Simulation summary

DFT (PBEsol) predicts that Nb on Al's site in alpha-Al2O3 [R-3c] (charge -1, 3 unpaired electrons) has a distance from Nb to O (the 3 nearest O) of 2.10 Å, a stretching force constant between Nb and O (the 3 nearest O) of 12.1 eV/Å², a distance from Nb to O (the 4th to 6th nearest O) of 2.16 Å and a stretching force constant between Nb and O (the 4th to 6th nearest O) of 8.8 eV/Å².

r2SCAN meta-GGA gives Nb_Ga in beta-Ga2O3 [C2/m, no. 12] (defect with net charge +2 on a six-coordinate (octahedral) Ga site) a distance from Nb to O (the 5th to 6th nearest O) of 2.11 Å and a stretching force constant between Nb and O (the 5th to 6th nearest O) of 2.6 eV/Å².

r2SCAN meta-GGA gives Nb on In's site in ZnInGaO4 [R3m] (ordered model, charge +2) a distance from Nb to O (the 3 nearest O) of 1.96 Å, a stretching force constant between Nb and O (the 3 nearest O) of 9.1 eV/Å², a distance from Nb to O (the 4th to 6th nearest O) of 2.08 Å and a stretching force constant between Nb and O (the 4th to 6th nearest O) of 2.5 eV/Å².